Computed values

With r²SCAN+rVV10, we obtain for the In-Sn-Bi compound In₃Sn₁₀Bi₃ [P-62m, no. 189] a cell volume per atom of 28.8 Å^3/atom. Calculations on silver rhodium sulfide (AgRhS₂) [P2₁/m, no. 11] with r²SCAN+rVV10 yield a B_0 of 102 GPa.